TbBS3 [Pna2_1], absolute temperature 600 K; r2SCAN; phonon frequency below which 50% of the heat is carried 42 1/cm; phonon frequency below which 90% of the heat is carried 83 1/cm
NdIrSi3 [I4mm]; HSE06; electrical conductivity per relaxation time σ/τ of the undoped material at room temperature 390 ×10¹⁸ per Ω m s; electrical conductivity per relaxation time σ/τ of the undoped material at 600 K 390 ×10¹⁸ per Ω m s; electrical conductivity per relaxation time σ/τ of the undoped material at 900 K 390 ×10¹⁸ per Ω m s
Pt5TlAs [P4/mmm], holes; r2SCAN + spin-orbit coupling (remark: The undoped crystal's own electrons and holes change the coefficient by 10 μV/K or more up to 10²⁰ per cm³ at 300 K, up to 10²¹ at 600 K and up to 10²¹ at 900 K, and the second set's often at heavier doping and lower temperature too. Those values, of which some even have their sign reversed, hang on the overlap, and on giving electrons and holes the same relaxation time. r2SCAN can close a real gap. HSE06 gives these bands no gap); S at carrier concentration 1e+18 cm⁻³ and T = 900 K -8 μV/K; S at carrier concentration 1e+19 cm⁻³ and T = 900 K -8 μV/K; S at carrier concentration 1e+20 cm⁻³ and T = 900 K -7 μV/K; S at carrier concentration 1e+21 cm⁻³ and T = 900 K 4 μV/K
Zn4Te3Se [P-43m], Zn 2p3/2 XPS peak; HSE06; binding energy E_B (E_VBM = 0) 1018.67 eV
Be2SeS [P-4m2], holes; HSE06 + spin-orbit coupling; S at carrier concentration 1e+18 cm⁻³ and T = 900 K 675 μV/K; S at carrier concentration 1e+19 cm⁻³ and T = 900 K 478 μV/K; S at carrier concentration 1e+20 cm⁻³ and T = 900 K 289 μV/K; S at carrier concentration 1e+21 cm⁻³ and T = 900 K 134 μV/K
SrPbSiO4 [P2_12_12_1]; r2SCAN; electronic part of the relative permittivity (ε_el) 3.86; ionic contribution to the dielectric constant 12.9; refractive index 1.96; birefringence 0.035; optical reflectivity at photon energies below E_g 0.106; electronic polarisability 11.9 Å³ per formula unit
HgGeSe [P3m1], positive charge carriers (holes); r2SCAN + spin-orbit coupling (remark: The undoped crystal's own electrons and holes change the coefficient by 10 μV/K or more up to 10¹⁹ per cm³ at 300 K, up to 10²⁰ at 600 K and up to 10²⁰ at 900 K, and the second set's often at heavier doping and lower temperature too. Those values, of which some even have their sign reversed, hang on the gap, and on giving electrons and holes the same relaxation time. r2SCAN usually makes a gap too narrow. HSE06 gives these bands a gap of 0.20 eV); S at carrier concentration 1e+18 cm⁻³ and T = 300 K 27 μV/K; S at carrier concentration 1e+19 cm⁻³ and T = 300 K 212 μV/K; S at carrier concentration 1e+20 cm⁻³ and T = 300 K 93 μV/K; S at carrier concentration 1e+21 cm⁻³ and T = 300 K 20 μV/K
Ba3SrS4 [Cmmm], absolute temperature 300 K; r2SCAN+rVV10; intragranular κ_lat along the a axis (grain size 100 nm) 2.8 W m⁻¹ K⁻¹; intragrain lattice thermal conductivity along b for a grain size of 100 nm 2.5 W m⁻¹ K⁻¹; κ_L along c in a single 100 nm grain 3.0 W m⁻¹ K⁻¹
FeScTeO6 [P42nm], at 600 K; r2SCAN+U; median mean free path (MFP) of heat-conducting phonons 26 nm; median phonon group velocity (heat-carrying modes) 3.9 km s⁻¹; median lifetime of the phonons responsible for heat conduction 5.4 ps
low kalsilite (KAlSiO4), positive charge carriers (holes); r2SCAN + spin-orbit coupling; S at carrier concentration 1e+18 cm⁻³ and T = 300 K 704 μV/K; S at carrier concentration 1e+19 cm⁻³ and T = 300 K 506 μV/K; S at carrier concentration 1e+20 cm⁻³ and T = 300 K 315 μV/K; S at carrier concentration 1e+21 cm⁻³ and T = 300 K 157 μV/K
BaMgGe [P4/nmm]; r2SCAN; 1D u_rms(Ba) at 298 K 0.110 Å; 1D u_rms(Mg) at 298 K 0.106 Å; 1D u_rms(Ge) at 298 K 0.099 Å
NaSr3NbO6 [R-3c]; HSE06; electronic part of the relative permittivity (ε_el) 3.58; refractive index 1.89; birefringence 0.045; optical reflectivity at photon energies below E_g 0.095; electronic polarisability 17.7 Å³ per formula unit
rock-salt LaN [Fm-3m], electrons; HSE06 + spin-orbit coupling; peak thermoelectric power factor per relaxation time at room temperature 9.2 ×10¹⁰ W/(m K² s); peak thermoelectric power factor per relaxation time at 600 K 25 ×10¹⁰ W/(m K² s); peak thermoelectric power factor per relaxation time at 900 K 45 ×10¹⁰ W/(m K² s)
Sr2ZnAsP [Cmc2_1]; r2SCAN+rVV10 and r2SCAN; band center of the strongest IR absorption 250 1/cm; intensity of the strongest infrared line 467 km/mol; sum of infrared (IR) band intensities 1825 km/mol; maximum polar-mode LO frequency ω_LO 295 1/cm
CdZnGe2P4 [I-4], n-type carriers; HSE06 + spin-orbit coupling; S at carrier concentration 1e+18 cm⁻³ and T = 300 K -393 μV/K; S at carrier concentration 1e+19 cm⁻³ and T = 300 K -208 μV/K; S at carrier concentration 1e+20 cm⁻³ and T = 300 K -85 μV/K; S at carrier concentration 1e+21 cm⁻³ and T = 300 K -51 μV/K
SrGeS2 [Pm]; r2SCAN (remark: signs depend on the cell's orientation); piezoelectric coefficient e11 0.30 C m⁻²; piezoelectric coefficient e12 -0.36 C m⁻²; piezoelectric coefficient e13 0.02 C m⁻²; piezoelectric coefficient e15 -0.19 C m⁻²; piezoelectric coefficient e24 -0.31 C m⁻²; piezoelectric coefficient e26 -0.26 C m⁻²
Zr3N4 [Fd-3m]; r2SCAN + spin-orbit coupling (remark: The undoped crystal's own electrons and holes change the coefficient by 10 μV/K or more up to 10¹⁸ per cm³ at 900 K, and the second set's often at heavier doping and lower temperature too. Those values hang on the gap, and on giving electrons and holes the same relaxation time. r2SCAN usually makes a gap too narrow. HSE06 gives these bands a gap of 1.59 eV); intrinsic S at T = 600 K (DOS scattering model) -783 μV/K; intrinsic S at T = 900 K (DOS scattering model) -540 μV/K
CdBeTe2 [I-42d]; r2SCAN+rVV10; 1D u_rms(Cd) at 298 K 0.127 Å; 1D u_rms(Be) at 298 K 0.114 Å; 1D u_rms(Te) at 298 K 0.102 Å
C10H10Br4MnN2 [C2/c]; r2SCAN+rVV10; maximum phonon frequency 3274 1/cm; highest Γ-point LO phonon wavenumber 3274 1/cm; ⟨ω_ph⟩ 1021 1/cm; T_D derived from the average phonon frequency 1959 K; largest gap in the phonon spectrum 1505 1/cm; zero-point energy (ZPE) 189.9 meV/atom
Sr6MnN5 [P6_3/mcm], absolute temperature 600 K; r2SCAN; median mean free path (MFP) of heat-conducting phonons 9.4 nm; median phonon group velocity (heat-carrying modes) 2.6 km s⁻¹; median lifetime of the phonons responsible for heat conduction 3.4 ps
BiScSe3 [R3m]; r2SCAN+rVV10 and r2SCAN; most intense Raman peak 88 1/cm; integrated intensity of the strongest Raman line as a percentage of the total 43; scattering efficiency of the strongest Raman line 13000 ×10⁻⁹ per cm per sr; Raman scattering efficiency dS/dΩ summed over all modes 29000 ×10⁻⁹ per cm per sr; average electronic permittivity ε_el 10.49
Sr5Sb3 [P6_3/mcm]; r2SCAN+rVV10; % change in a per 1% change in cell volume 0.21; Δc/c_0 in percent at a ΔV/V_0 of 1% 0.58
AgGaTeS [Cc]; r2SCAN+rVV10; maximum phonon frequency 363 1/cm; highest Γ-point LO phonon wavenumber 363 1/cm; ⟨ω_ph⟩ 154 1/cm; T_D derived from the average phonon frequency 295 K; largest gap in the phonon spectrum 51 1/cm; zero-point energy (ZPE) 28.6 meV/atom
La2OTe2 [Ibam], absolute temperature 300 K; r2SCAN+rVV10; 3rd-order/2nd-order force ratio in percent for thermal displacements with classical statistics 16; percent 4-phonon contribution to τ⁻¹ of heat-carrying phonons 7; tunnelling contribution as a percentage of thermal conductivity 7
BaCaMgP2 [Cmc21]; HSE06 + spin-orbit coupling; Seebeck coefficient along a at zero doping and T = 900 K -699 μV/K; undoped b-axis Seebeck coefficient at 900 K -348 μV/K; Seebeck tensor component S_cc at 900 K without doping 425 μV/K
Ca5GeSe6 [C2/m], n-type carriers; r2SCAN + spin-orbit coupling; S at carrier concentration 1e+18 cm⁻³ and T = 300 K -502 μV/K; S at carrier concentration 1e+19 cm⁻³ and T = 300 K -306 μV/K; S at carrier concentration 1e+20 cm⁻³ and T = 300 K -130 μV/K; S at carrier concentration 1e+21 cm⁻³ and T = 300 K -30 μV/K
Cu3In2(PO4)4 [P2_1/c]; r2SCAN; phonon free energy at 50 K 87 meV/atom; phonon free energy at 100 K 86 meV/atom; phonon free energy at 200 K 77 meV/atom; phonon free energy at 298 K 63 meV/atom; phonon free energy at 600 K -14 meV/atom; phonon free energy at 1000 K -167 meV/atom
CuAlGeTe4 [I-4]; HSE06 + spin-orbit coupling; Seebeck coefficient S of the undoped material at room temperature 67 μV/K; Seebeck coefficient S of the undoped material at 600 K -3 μV/K; Seebeck coefficient S of the undoped material at 900 K 7 μV/K
Zr6C3N2 [C2/m]; r2SCAN; rms displacement u_rms of Zr along [100] at T = 298 K 0.052 Å; RMS atomic displacement (Zr, b axis, 298 K) 0.052 Å; Zr c-axis RMS displacement at 298 K 0.051 Å; rms displacement u_rms of C along [100] at T = 298 K 0.061 Å; RMS atomic displacement (C, b axis, 298 K) 0.061 Å; C c-axis RMS displacement at 298 K 0.063 Å
B2 LuHg; r2SCAN; ħω_p 5.5 eV; root-mean-square Fermi velocity 0.73 ×10⁶ m/s; N_↑(E_F) + N_↓(E_F) 0.52 per eV per atom; electron–phonon coupling constant λ 0.43; electron-phonon coupling parameter for transport 0.52; λ_tr-weighted median phonon energy 6.7 meV
Pb3ZrTi2O9 [Cm]; r2SCAN; refractive index with the optical electric field at polar angle 76° from the z-axis and azimuthal angle 0° from the x-axis 2.395; refractive index with the optical electric field at polar angle 14° from the z-axis and azimuthal angle 180° from the x-axis 2.464; refractive index n_b (E ∥ b) 2.465
HfTi2S6 [P-31m]; r2SCAN+rVV10; average volume per atom 20.3 Å3/atom